DFT results

When Y2GaAlN4 in P2/m, monoclinic is calculated with PET-OMAD-S (machine-learned potential) (remark: without LO-TO splitting), the top zone-centre optical mode is 605 cm-1.

We ran PBE on 2H-SiC (+0.75% biaxial strain in the (0001) plane) and found that its wavenumber of the lowest-lying optical phonon at the Brillouin zone centre (negative if imaginary) is 257.3 cm-1.

We ran LAK on GeSi3 in C2/m (at 2 GPa) and found that its theoretical E_g (direct) is 1.422 eV.

We ran PBE on FePtPdNi in Pmmm, orthorhombic (-3.6% biaxial strain in the (001) plane) (remark: doubtful) and found that its E(ε) − E(0) is 33.09 meV per atom.

When MgC6 in P6/mmm, hexagonal (on the lattice of InC6) is calculated with optB88-vdW, the electronic DOS in a window of about ±0.2 eV centered on the Fermi energy is 0.102 states/eV per atom.

When Bi3V3N8 in Pm, monoclinic is calculated with SevenNet-0 (machine-learned potential) (remark: doubtful: it relaxed to a cell whose proportions differ from the given one's by over 8%), the average volume per atom is 17.0 Å^3/atom.

We ran r2SCAN on HfZrO4 in Pc (+1.6% biaxial strain in the (001) plane) and found that its m_e* is 2.26 m0.

When W3MoSe6Te2 in P3m1, trigonal (+0.75% biaxial strain in the (0001) plane) is calculated with MACE-MPA-0+D3(BJ) (machine-learned potential), the E(ε) − E(0) is 1.292 meV per atom and the mean in-plane stress σ_∥ (positive = tensile) is 1.264 GPa.